Computed values

a-Al2O3 (7.2 OH/nm²), reaction PCl3 → PCl2(HO)* + Cl* (in which its P-Cl bond parts, with what it took from the surface in brackets), supercell area 1.11 nm², p_gas = 10 Pa by transition-state theory on rev-vdW-DF2//r2SCAN+rVV10 (remark: this method missed its lab check on sticking probabilities; includes a surface proton's move; no saddle was found; one patch of a glass that a learned potential made; the slab has a lower form) => log10 of the forward turnover frequency in s⁻¹ at 250 °C, neglecting the reverse reaction 4.3